Computed values

bare NiSi (010) substrate (Pnma axes, b < a, c), surface Ni atom (bonded to 5 Si, and to Al of the adsorbate; 0.1 Å below the adsorbate-free surface's top heavy atom) beside reacted AlMe3 (split into C2H6Al (on Ni and Si) and CH3 (on Si)), surface concentration Γ = 0.89 nm⁻² by RPBE ΔSCF on r2SCAN+rVV10 geometries (remark: its lab check passed, but had no case like this; the thin slab distorts; the surface is metastable, as it has a lower form; its calibration, in a metal, may not carry over; other products may be lower) => Ni 2p3/2 BE (vs. EF, one-point calibration to experiment) 853.11 eV
bare NiAl(110) surface, surface Ni atom (bonded to 6 Al and 4 Ni, and to In of the adsorbate; 0.2 Å below the adsorbate-free surface's top heavy atom; one of 2 alike) beside reacted InMe3 (split into C2H6In (on Al and Ni) and CH3 (on Al and Ni)), surface concentration Γ = 1.08 nm⁻² by PBEsol ΔSCF on r2SCAN+rVV10 geometries (remark: its lab check passed, but had no case like this; other products may be lower) => Ni 2p3/2 BE (vs. EF, one-point calibration to experiment) 852.77 eV, Ni 2p3/2 chemical shift referenced to the substrate's own Ni 2p3/2 line -0.11 eV